First-principles data

At the HSE06 on r²SCAN geometries level, MgZnO2 (Pmc21) with Mo replacing 12.5% of the Zn atoms, i.e. 2.6×10²¹ Mo atoms per cm³ (ordered alloy, neutral dopants (periodic supercell), pristine r2SCAN lattice, site symmetry Cs, spin-orbit coupling excluded) (remark: not checked against measurements; the host is distorted throughout the cell; another form is close in energy, and other methods may prefer it; the valence band edge is ill-defined) shows a calculated Mo d in-gap level position (majority spin, mean) relative to the valence band maximum of 1.98 eV, a calculated bottom of the Mo d level in the majority-spin channel within the bandgap, relative to the valence band maximum of 1.81 eV, a calculated top of the majority-spin Mo d level in the gap above the valence band edge of 2.34 eV, an occupation of the in-gap Mo d level in the majority-spin channel of 100 % and a Mo weight of the majority-spin Mo d level in the band gap of 68 %.